BN, Sb migration by the interstitial mechanism, zinc-blende, charge +3
functional: HSE06 hybrid DFT
remark: r2SCAN's barrier changed by -0.38 eV from the smaller supercell to the larger, so it may not be converged in the cell's size; r2SCAN's value in the smaller cell, where this and the later corrections are taken, differs from the larger cell's by 0.35 eV; this method missed its lab check
migration barrier (in all three dimensions): 6.32 eV